First-principles data

amorphous InGaZnO4, In atom (bonded to 6 O; 2.56 Å from the defect) at interstitial H (charge -1; as a hydroxyl; nearest metals Zn at 2.4 Å, Zn at 2.5 Å, In at 2.6 Å, Zn at 3.0 Å and Ga at 3.4 Å); DFT-r2SCAN (remark: such values missed their lab check, which had only other elements; a learned potential made the glass; metals trap two of the electrons, and in HSE06 such forms are almost never as stable as charge +1); ¹¹⁵In C_Q: -201 MHz; quadrupolar asymmetry: 0.10